Task: estimate the r2SCAN+SOC result for CaMg2La (space group Fm-3m).
Answer: N(E) within ~0.4 eV of EF 0.828 states/eV per atom

Q: What does rVV10 give for NbFeSe2 (space group P21/c)?
A: The formation enthalpy is -0.50 eV atom⁻¹.

Task: estimate the rVV10 result for a 2D sheet of Co3NiO8 (space group R-3m) (1-layer-thick film).
Answer: N(E) within ~0.2 eV of EF 0.629 states/eV per atom, spin polarization near EF -90.37 % and maximum atom-resolved spin moment 0.743 μ_B

Task: estimate the r2SCAN result for CaMgYZn (space group P4mm).
Answer: mean atomic volume 26.4 Å³ per atom

Q: What does HSE06 give for Ti-site Nb in TiMoCoAl (space group F-43m) (doped with 25% niobium)?
A: The N(E) within ~0.4 eV of EF is 0.373 states/eV per atom, the spin polarization near EF is 17.81 %, the net magnetic moment of the simulation cell (spin only) is 15.95 μ_B and the maximum atom-resolved spin moment is 2.120 μ_B.

Task: estimate the MGGAC result for B substituting for Si in In2Si2O7 (space group C2/m) (1 in 8).
Answer: net magnetic moment of the simulation cell (spin only) 1.01 μ_B and maximum atom-resolved spin moment 0.655 μ_B

Task: estimate the AM05 result for P-site Ge in AgZrPO5 (space group C2/c) (on 1 of 4 sublattice sites).
Answer: net magnetic moment of the simulation cell (spin only) 0.998 μ_B and maximum atom-resolved spin moment 0.359 μ_B

Q: What does MACE-MPA-0 (machine-learned potential) give for BaMoWO6 (space group P312)?
A: The mean atomic volume is 16.5 Å³ per atom.

Q: What does PBEsol give for Sc4Ru2PdGa (space group R-3m)?
A: The formation enthalpy is -0.68 eV atom⁻¹.

Q: What does r2SCAN give for a neutral Sc interstitial in Sc6Sb2As3Te (space group C2/m) (36-atom cell)?
A: The N(E) within ~0.4 eV of EF is 0.410 states/eV per atom.

Task: estimate the r2SCAN result for Mn substituting for Cu (site 1 of 2) in YbCu2 (space group P63/mmc) (1 in 24) (remark: doubtful).
Answer: substitutional energy 0.46 eV

Q: What does r2SCAN give for RhNi2Te6 (space group P-31m)?
A: The formation enthalpy is -0.31 eV atom⁻¹.